1. Al₅Nb₃O₁₂ (P3̄c1): r2SCAN meta-GGA density 5.06 g/cm³, energy above competing phases 84 meV/atom, cohesive energy 6.52 eV/atom